{"compound": "Nd2NiO4", "space_group": "Cmce", "method": "r2SCAN+U", "nearest neighbours (Ni–O) [Å]": 1.96, "nearest neighbours (Nd–O) [Å]": 2.30}
{"compound": "TaNiPd2", "space_group": "I4/mmm", "method": "DFT-r2SCAN", "nearest neighbours (Pd–Pd) [Å]": 2.68, "nearest neighbours (Ta–Ni) [Å]": 2.68}
{"compound": "Rb2Ni3PdF12", "space_group": "R-3m", "method": "r2SCAN+U", "nearest neighbours (Pd–F) [Å]": 1.93, "nearest neighbours (Ni–F) [Å]": 1.96, "nearest neighbours (Rb–F) [Å]": 2.90}
{"compound": "C3H5N5", "space_group": "P21/c", "method": "r2SCAN+rVV10", "nearest neighbours (H–N) [Å]": 1.03, "nearest neighbours (C–H) [Å]": 1.09, "nearest neighbours (N–N) [Å]": 1.29, "nearest neighbours (C–N) [Å]": 1.33}